Calculated properties

| Formula | Space group | Case | experimental value | Method | Remark | EA [eV] |
|---|---|---|---|---|---|---|
| (100)-oriented tetragonal Tl2ZnSiTe4 surface | I-42m | d_slab = 4.2 Å | - | hybrid DFT (HSE06) | - | 4.38 |
| (010)-oriented double perovskite Sr2InReO6 surface | - | d_slab = 11.5 Å | - | BLYP | - | 3.26 |
| monoclinic Ga2SeS | Pm | ultrathin sheet, layer count 2 | - | r2SCAN+rVV10 | - | 3.72 |
| (110)-oriented tetragonal AgBSe2 surface | I-42d | d_slab = 8.0 Å | - | vdW-DF-C09 | - | 3.64 |
| (010)-oriented orthorhombic CsKC2 surface | Pnma | d_slab = 5.9 Å | - | HISS | - | 0.53 |
| (001)-oriented orthorhombic BaCdO2 surface | Pnma | d_slab = 17.9 Å | - | hybrid DFT (HSE06) | - | 3.50 |
| (110)-oriented tetragonal FeBiO4 surface | I41md | d_slab = 4.8 Å | - | hybrid DFT (HSE06) | - | 5.67 |
| (100)-oriented tetragonal AuTlS2 surface | P4/mbm | d_slab = 14.8 Å | - | hybrid DFT (HSE06) | - | 4.72 |
| Hf4VS8Se2 | Cm | sheet, 2 layers | - | HISS | doubtful: the reference from which the result counts may be unsound | 5.60 |
| (010)-oriented monoclinic Bi3InS6 surface | P21/m | d_slab = 6.0 Å | - | HSEsol | - | 4.25 |
| (11-20)-oriented rhombohedral In3Al2N2P3 surface | R3m | d_slab = 5.7 Å | - | HSE12 | - | 4.15 |
| Al2NP | R3m | (11-20) surface, 5.2 Å film | - | DFT (r2SCAN) | - | 4.16 |
| romarchite (stannous oxide) | - | ultrathin sheet, layer count 2 | SnO (P4/nmm): electron affinity 3.8 eV (printed film about 4 nm thick, UPS) | rev-vdW-DF2 | - | 3.55 |
| (110)-oriented tetragonal TiTe4 surface | P4/mcc | d_slab = 9.1 Å | - | mBEEF | - | 4.81 |
| monoclinic Zr2TiS4Se2 | Cm | ultrathin sheet, layer count 2 | - | DFT-LDA | doubtful | 5.68 |
| (100)-oriented monoclinic ZrNbNO3 surface | P21 | d_slab = 10.0 Å | - | WC | - | 4.17 |
| (100)-oriented triclinic Li5CuO4 surface | P-1 | d_slab = 9.9 Å | - | r2SCAN+D3(BJ) | - | 3.06 |
| orthorhombic chromium(III) oxide (Cr2O3) | Immm | (010) surface, d_slab = 3.9 Å | Cr2O3 (R-3c): electron affinity 3.93 eV | SOGGA | not the ground state | 3.54 |
| arsenic dioxide (AsO2) | - | phosphorus substituting for oxygen (site 1 of 3) in a sheet, 1 of 16 replaced | - | hybrid DFT (HSE06) | doubtful | 5.85 |
| (11-20)-oriented rhombohedral ZnIn4P4S surface | R3m | d_slab = 4.1 Å | - | DFT (PBEsol) | - | 3.74 |
| (001)-oriented monoclinic LiPoO2Br surface | P21/m | d_slab = 21.5 Å | - | HISS | - | 3.69 |
| (100)-oriented tetragonal Ra2MgF6 surface | I4/mmm | d_slab = 8.2 Å | - | r2SCAN+D4+SOC | - | 1.11 |
| BiSbSeTe2 | - | ultrathin sheet | - | DFT (PBEsol) | - | 4.46 |
| (100)-oriented tetragonal NaLiSeO4 surface | I-4 | d_slab = 10.5 Å | - | HSEsol | - | 2.84 |
| MnPd2O6 | P-31m | sheet, 2 layers | - | DFT-LDA | - | 6.91 |
| BaTiO3 | C2/m | (001) surface, 18.1 Å film | BaTiO3 (P4mm): electron affinity 3.82 eV | HISS+SOC | - | 2.14 |
| (10-10)-oriented trigonal Cs2ScCoBr6 surface | P-3m1 | d_slab = 13.1 Å | - | DFT (r2SCAN) | - | 2.35 |
| monoclinic Bi3SbGa2Te9 | Cm | ultrathin sheet, 1-layer-thick film | - | MS1 | doubtful | 4.58 |
| SnGeSi | Imma | (010) surface, 4.2 Å film, hydrogen-capped | - | DFT (r2SCAN) | - | 3.49 |
| (100)-oriented orthorhombic HgZn4S3Se2 surface | Imm2 | d_slab = 7.9 Å | - | HISS+SOC | - | 3.75 |
| Ca2NbN3 | C2/c | (110) surface, 10.8 Å film | - | vdW-DF3-opt2 | - | 1.84 |
| LaTlI | - | scandium substituting for lanthanum in a sheet, 1 of 8 replaced | - | DFT (r2SCAN) | - | 3.62 |